First-principles data

SiMe3(NHSiMe3) adsorbed on aminated monoclinic HfO2(001), with 3.8 bridging NH2 and 3.8 bridging OH per nm², coverage 0.95 per nm², intact; r2SCAN+rVV10 (remark: the surface is metastable, as it has a lower form); deformation energy of the surface 0.02 eV; deformation energy of the adsorbate 0.05 eV; interaction energy of the deformed adsorbate and surface -1.01 eV; nonlocal dispersion term of the adsorption energy -0.61 eV
HfZrO4 in Pc, La on Zr's site next to Sr on Hf's site, polar orthorhombic phase, Hf and Zr in alternate (001) planes, charge -1, atom: O with 1 O at 1.49 Å, 1 Hf at 2.10 Å, 1 Sr at 2.40 Å, 1 La at 2.53 Å and 1 Zr at 2.56 Å, 2.4 Å from the defect; PBEsol ΔSCF on r2SCAN geometries (remark: such values missed their lab check; less sure, as charge may have moved towards the hole); core-level O 1s binding-energy shift (relative to the same site in the perfect crystal) 2.42 eV; core-level O 1s binding-energy shift (relative to the mean over O's sites in the perfect crystal) 2.19 eV
(100)-oriented silicon with 13.5 × 10¹⁴ fluorine atoms/cm² added to its bare p(2×2) asymmetric-dimer surface, one impact of a neutral 50 eV Ar atom, polar angle 0°, aim offset 0.1 Å from the middle of the largest open gap between the top atoms, incoming line 1.44 Å from F (0.5 Å below top) and 0.89 Å from Si (3.5 Å below top), 0 K substrate, at the moment the projectile feels the largest force; PBEsol on r2SCAN geometries (remark: not checked against measurements; one trajectory, not a mean); potential energy (relative to the slab at rest and the projectile far away) 22.81 eV
bixbyite In2O3 in Ia-3, interstitial N, charge +2, spin 1/2, about C1 symmetry, nucleus: O with 1 N at 1.34 Å and 2 In at 2.27 to 2.32 Å, 1.34 Å from the atom with the most spin; PBEsol on HSE06 geometries; isotropic ¹⁷O hyperfine coupling a -7.05 MHz; axial ¹⁷O hyperfine coupling b (A∥ = a + 2b) -26.9 MHz; quadrupole coupling eQVzz/h of ¹⁷O -10.4 MHz; net spin on the atom (in its Voronoi cell) 0.162 electrons
AlH3/Al-terminated Al3Ta(110) with an Ta precoverage of 17.9 nm⁻², slab cell with a surface area of 1.4 nm²; r2SCAN+rVV10//rev-vdW-DF2 (remark: the same calculation in rev-vdW-DF2 missed its lab check on clean surfaces; an adsorbed state may be short-lived); adsorption energy (negative if bound) -4.49 eV; change in adsorption energy from the clean surface (positive if weaker) -2.05 eV
fluorinated β-Ga2O3 (010) surface with an F coverage of 11.6 nm⁻², ligand transfer F* + SOCl2 → Cl* + SOFCl, which hands Cl to a top Ga atom (originally bonded to 3 F and 2 O), 1.37 nm² slab cell; rev-vdW-DF2//r2SCAN+rVV10 (remark: not checked against measurements; the surface is metastable, as it has a lower form); adsorption energy before reaction (negative if bound) -0.84 eV; reaction energy (from the separated reactants to the separated products) -0.25 eV; reaction energy (from the separated reactants to the adsorbed products, before desorption) -0.67 eV; desorption energy of the gaseous product 0.42 eV; reaction energy (from the separated reactants to the separated products, in the surface's lowest form found) -0.37 eV
*CH3CH(CH3)OH → *CH3C(CH3)OH + *H on Mo(110) predosed with chlorine to 8.0 atoms nm⁻², slab cell with a surface area of 1.12 nm²; RPBE//rev-vdW-DF2 (remark: the layer rearranges into a higher form than its reference, and a lower one may exist; the barrier may be too low, as DFT didn't follow the whole path; the reactant is unbound in this method, so this means little); activation barrier from the adsorbed reactant 1.59 eV
wurtzite GaN in P63mc, W on Ga's site, charge +2, spin 1/2, about Cs symmetry, nucleus: Ga with 4 N at 1.91 to 2.06 Å, 3.2 Å from the atom with the most spin, mean of 2 alike; DD-PBE0 on HSE06 geometries (remark: the isotropic part lacks core polarization); isotropic ⁶⁹Ga hyperfine coupling a 30.3 MHz; axial ⁶⁹Ga hyperfine coupling b (A∥ = a + 2b) 1.33 MHz
otherwise saturated H/Si(110) surface, reaction Ge2H5* + H* → GeH2* + GeH4(g) (elimination from an adsorbed fragment; the group's GeH3 leaves with the other site's H, and its Ge atom bonds to that site) at two bonded surface atoms (Ge-Ge2H5 and Ge-H), A_cell = 1.25 nm²; r2SCAN+rVV10; length of the new Ge-Ge bond in the product 2.43 Å
non-crystalline SiO2 bearing 4.1 fluorine atoms per nm², etch step (*O)SiF3 + HF(g) + NH3(g) → *OH + NH3(g) + SiF4(g) (HF breaking the last Si-O back bond, with NH3 as the proton's relay; once the site has reacted with 2 HF), initial d(Si-F) = 1.56, 1.57, 1.57 Å and d(Si-O) = 1.60 Å at the reacting Si, 1.60 Å bond broken, cell area 1.45 nm²; HSE06-D3(BJ)//r2SCAN+rVV10 with a ωB97M-V cluster correction (remark: not checked against measurements; a proton is already shared or passed in the adsorbed state; one patch of a glass that a learned potential made; one site of one small amorphous model; the surface is metastable, as it has a lower form); co-adsorption energy of both molecules before reaction (negative if bound) -1.34 eV
regular near-interface Hf-O bond for (100)-oriented orthorhombic Hf0.5Zr0.5O2 on amorphous SiO2, 0.2 Å into the orthorhombic Hf0.5Zr0.5O2 from interface 1, total charge 0, reaction: among the atoms of Hf-O + HF, a step that breaks Zr-O, Hf-O, Hf-O, Hf-O, Si-O and F-H and forms Zr-O, Hf-O, Hf-O, Si-F and O-H; HSE06 hybrid DFT (remark: one path at one site in one model; a more direct path may be much lower; an end point may not be fully relaxed; not checked against measurements); energy of the transition state relative to the neutral site alone and HF in the gas 1.22 eV
amorphous In-Ga-O with In:Ga = 1:2, Ga atom (bonded to 4 O; 3.45 Å from the defect) at an O vacancy holding one H (charge +1; as H on metal; the missing O was bonded to 1 In and 2 Ga; nearest metals Ga at 1.9 Å, In at 2.2 Å, Ga at 2.3 Å, Ga at 3.1 Å and Ga at 3.7 Å); LAK on r2SCAN geometries (remark: such values missed their lab check; a learned potential made the glass); quadrupole coupling C_Q of ⁷¹Ga -10.1 MHz
bare Re(0001) substrate, ordered monolayer of the phosphonic acid C8H19O3P (R-PO(OH)2 → RPO3H* + ½ H2, R = octyl); BEEF-vdW on rev-vdW-DF2 geometries (remark: this kind of calculation missed its lab check); packing density with the lowest energy per molecule (out of 3.81, 4.36 and 5.08) 3.81 molecules/nm²
ZrO2 + 6.25 at.% Nd (cation basis), orthorhombic Pbca, antipolar, with 1.56% of O sites empty to balance the dopant charge, Zr30Nd2O63 SQS supercell, one configuration, matched to the polar phase's (111) plane at 0% biaxial strain, own lowest-energy orientation; DFT-LDA (remark: not checked against measurements); shortest edge of the pseudocubic cell 5.017 Å; middle edge of the pseudocubic cell 5.065 Å; longest edge of the pseudocubic cell 5.229 Å
freestanding HfO2 membrane with (101) faces and 6 cation layers, derived from the tetragonal P42/nmc polymorph, Miller indices on a 3.6 × 3.6 × 5.2 Å lattice, 2 H2O on both surfaces, 2 Y dopant(s) on Hf sites + 1 O vacancy per 45 Å², dopants in the central layers of the film; one-shot HSE06 on r2SCAN+rVV10 orbitals and geometries (remark: not checked against measurements; the doped film is only metastable; sensitive to the arrangement of H; the k-mesh can miss a band edge); ionisation energy (face with the higher vacuum level before doping) 7.72 eV; ionisation energy (face with the lower vacuum level before doping) 6.75 eV; electron affinity (face with the higher vacuum level before doping) 2.58 eV; electron affinity (face with the lower vacuum level before doping) 1.61 eV; computed band gap (counting any surface states) 5.14 eV
α-Al2O3(0001) bearing 15.3 bridging OH per nm² (hydroxylated), reaction O-H* + Al2Cl6 → O-Al2Cl5* + HCl (first ligand exchange), A_cell = 1.37 nm²; RPBE//r2SCAN+rVV10 (remark: not checked against measurements); reaction energy (from the separated reactants to the separated products, at the best site found) -0.69 eV
surface-hydroxylated anatase TiO2(001) (4.7 OH_t/nm²), C atom (in C2H8NOTi; bonded to 3 H and N; one of 2 alike) of the adsorbed product of the step (O)2Ti(NMe2)2* + H2O → (O)2Ti(NMe2)(OH)* + HNMe2 (earlier: Ti(NMe2)4 binds at O-H and loses NMe2 as HNMe2, then the grafted group loses NMe2 as HNMe2 to another O-H), surface concentration Γ = 0.78 nm⁻²; r2SCAN+rVV10 (remark: the real surface's full reconstruction is left out; one NMe2 had taken a further hydrogen beforehand, which the equation doesn't show; the product may have lower forms); bond length C-H 1.09 Å; bond length C-N 1.48 Å; height above the adsorbate-free surface's top heavy atom 2.6 Å
gas-phase formation of Hf(NH2)2Cl2 and HCl from Hf(NH2)Cl3 and NH3 by protonolysis; transition-state theory with Eckart tunneling on ωB97M-V//ωB97X-D3(BJ) (remark: this method missed its lab check on rates); log10 of the rate constant in cm³ molecule⁻¹ s⁻¹ (100 °C, high-pressure limit) -24.5; log10 of the rate constant in cm³ molecule⁻¹ s⁻¹ (200 °C, high-pressure limit) -22.1; log10 of the rate constant in cm³ molecule⁻¹ s⁻¹ (300 °C, high-pressure limit) -20.5; log10 of the rate constant in cm³ molecule⁻¹ s⁻¹ (400 °C, high-pressure limit) -19.4
Al3Ni in Pnma, rearranged defect that replaces one Al with N; GGA-PBEsol (remark: not checked against measurements); formation energy relative to that of interstitial N next to a vacancy of Al, vacancy on the 8d Al site -0.63 eV
wurtzite AlN in P63mc, Ti on Al's site, net spin 0 μB at charge +1 and 1 μB at charge 0; DD-r2SCAN (remark: such barriers missed their lab check, and real ones can be far lower); Marcus capture barrier (electron capture at charge +1) 0.90 eV; Marcus capture barrier (hole capture at charge 0) 2.49 eV
a-In–Ga–Zn–O with cation ratio In:Ga:Zn = 10:1:1, O atom (of a hydroxyl; neighbours In at 2.14 Å (which has 6 O), In at 2.25 Å (6 O), In at 2.30 Å (6 O); H at 0.989 Å; 0.99 Å from the defect) at interstitial H (charge +1; as a hydroxyl; nearest metals In at 2.4 Å, In at 2.6 Å, In at 2.7 Å, In at 2.8 Å and In at 3.1 Å); HSE06 ΔSCF on r2SCAN geometries (remark: a learned potential made the glass; without the cell's charged background, about 0.2 eV higher per unit of positive charge); core-level O 1s binding-energy shift (relative to its element's mean in the defect-free film) 1.92 eV
antipolar orthorhombic (Pbca) Hf0.75Zr0.25O2 with Mg on 6.25% of the cation sites and compensating vacancies on 3.12% of the O sites, stress-free, one quasi-random Hf23Zr7Mg2O62 cell; r2SCAN+rVV10; effective coordination number of Mg 5.6; mean bond length of Mg 2.114 Å; effective coordination number of Hf 6.7; mean bond length of Hf 2.126 Å; effective coordination number of Zr 6.5; mean bond length of Zr 2.143 Å
reaction AlH(N(CH3)2)2* → AlH(N(CH3)2)* + N(CH3)2* on Al-terminated D023-ZrAl3(110); rev-vdW-DF2; Al-N distance in the transition state (breaking bond) 3.14 Å; magnitude of the transition state's imaginary frequency (rigid slab) 123 cm-1; net Bader charge on the adsorbate in the transition state -1.55 e; zero-point correction to the forward barrier -0.08 eV
F-substituted 2H-WS2 (P63/mmc, 2.08% of S replaced, N_F = 7.7×10²⁰ cm⁻³), no SOC, bulk layered, periodic neutral dopants at the undoped r2SCAN+rVV10 lattice constants, m site; LAK on r2SCAN+rVV10 geometries (remark: not checked against measurements; another form is close in energy, and other methods may prefer it); shift of the valence band edge on doping (aligned at the host's cores) -0.013 eV; spectral weight kept by the valence band edge 95 %; share of the valence band edge on F 0.4 %; spin splitting of the valence band edge (minority minus majority) 0.020 eV; shift of the conduction band edge on doping (aligned at the host's cores) -0.009 eV; spectral weight kept by the conduction band edge 87 %
cubic Y2O3 in Ia-3, no. 206, Si substituting for Y (SiY), 6-fold O-coordinated Y site, mean distance 2.28 Å, total magnetic moment 0 μB for q = +1 and 1 μB for q = 0; DD-r2SCAN (remark: one charge is never the lowest (negative U); the host also self-traps holes; such values missed their lab check); emission width at 0 K (hole capture at charge 0) 0.54 eV
amorphous In-Zn-O with In:Zn = 2:1, O atom (bonded to 3 In and 1 Zn; 3.51 Å from the defect) (the lower in coupling of 2 such) at an O vacancy holding one H (charge -1; as H on metal; the missing O was bonded to 3 In; nearest metals In at 1.8 Å, In at 2.1 Å, In at 2.7 Å, In at 3.5 Å and In at 3.6 Å); r2SCAN meta-GGA (remark: such values missed their lab check; a learned potential made the glass; it may ionize in a larger cell; metals trap two of the electrons, and in HSE06 such forms are almost never as stable as charge +1); quadrupole coupling C_Q of ¹⁷O 1.70 MHz; field-gradient asymmetry η 0.40
fluorinated wurtzite ZnO(10-10) with 11.9 F/nm², ligand transfer F* + BCl3 → Cl* + BFCl2, which hands Cl to a top Zn atom (originally bonded to 4 F and 1 O), 1.34 nm² slab cell; RPBE//r2SCAN+rVV10 (remark: not checked against measurements; the surface is metastable, as it has a lower form); energy of the most strongly bound state found (relative to the separated reactants) -0.74 eV; reaction energy (from the most strongly bound state found to the separated products) -0.21 eV
HfO2 in the tetragonal P42/nmc structure with Tb replacing 6.25% of the cations, charge-balanced by vacancies on 1.56% of the O sites, zero stress, one Hf30Tb2O63 special quasirandom structure (SQS); HSE06 hybrid DFT (remark: not checked against measurements; the tetragonal cell is distorted, and is tetragonal only on average; 4f levels left out); computed band gap (counting any defect levels) 6.08 eV
zircon-type HfSiO4, Al substituting for Si neighboring B substituting for Si (AlSi–BSi), charge -1, spin 1/2, about Cs symmetry, nucleus: O with 1 Al at 1.73 Å and 2 Hf at 2.04 to 2.15 Å, 2.77 Å from the atom with the most spin, mean of 2 alike; HSE06 hybrid DFT (remark: the sign means little, as η is near 1); quadrupole coupling eQVzz/h of ¹⁷O 1.16 MHz; field-gradient asymmetry η 0.90
gas-phase SiBr4···AlI3 adduct formed prior to ligand exchange to SiBr3I and AlBrI2, calculated as a singlet; ωB97X-D3(BJ); Al-Br distance (bond that the reaction forms) 2.65 Å; Al-Br Mayer bond order (bond that the reaction forms) 0.41
grain-boundary Bi in fcc Cu, S11 (332)[1-10] symmetric tilt boundary, A = 1.20 nm² per solute; r2SCAN meta-GGA (remark: this method missed its lab check); segregation energy from a substitutional site in bulk Cu (negative if bound) (most stable site) -1.13 eV
CoAl in Pm-3m, no. 221, under uniaxial compression along [110], all other stress components relaxed; r2SCAN meta-GGA (remark: run without spin, though a magnetic state lies lower at the highest stress); strain energy (at 12% compressive strain) 176.2 meV/atom; strain energy (at 13% compressive strain) 202.0 meV/atom; strain energy (at 14% compressive strain) 227.3 meV/atom